| Formula | Space group | Case | Theory | DOS near E<sub>F</sub> (about ±0.2 eV) [states/eV per atom] |
|---|---|---|---|---|
| In<sub>2</sub>PSb | P3m1, trigonal | under 3 GPa pressure | r2SCAN | 0.017 |
| C<sub>2</sub>TaTi | R-3m, rhombohedral | using the ZrTaC<sub>2</sub> cell parameters | PBE | 0.339 |